Simulation summary

At the PBEsol level, a single Au adatom on the Nb(100) surface (remark: the same calculation in r2SCAN+rVV10 missed its lab check on barriers) shows a lowest hopping diffusion barrier of 0.658 eV and an E_a (exchange mechanism, adatom with surface atom) of 1.077 eV.
At the HSE06 level, Y on Hf's site in a stack of monoclinic HfO2(010) between Mo(110) electrodes with 5.6 more O per nm² (10.5 Å from the electrode's outer plane at interface 2, in the monoclinic HfO2, at a site bonded to 7 O, 9.4×10¹³ per cm²) (remark: one site in one model) shows a defect charge state with E_F aligned to the electrode Fermi level of -1 e, a number of electrons transferred from the defect to the electrode (Bader) of -0.39, a shortest interatomic distance from the Y atom to a bonded neighbor, O of 2.160 Å and an yttrium Bader charge of 2.26 e.
According to r2SCAN+rVV10, a surface Ga atom (bonded to 5 O; 1.8 Å below the adsorbate-free surface's top heavy atom) beside reacted SiH2I2 (split into SiH2 (on O) and 2 × I (on Ga)) on β-Ga₂O₃ (010) surface without adsorbates (surface coverage 0.73 nm⁻²) (remark: the surface is metastable, as it has a lower form; other products may be lower) has a smallest bonded Ga–O distance of 1.84 Å and a longest Ga–O bond of 2.08 Å.
At the r2SCAN+rVV10 level, the band of the antisymmetric Si-C stretch of CH3 bonded to Si (mixed with the rock of CH3 bonded to Si; 2 modes per cell) at the reacting site after the step N-H* + SiMe3(NMe2) → N-SiMe3* + HNMe2 on GaN(101̄0) with 1 ML NH₂ atop surface Ga and 1 ML H atop surface N (one per site) (cell covering 1.0 square nanometres) (remark: the product may have lower forms) shows a lowest harmonic frequency in the band of 672 cm^-1 and a highest harmonic frequency in the band of 687 cm^-1.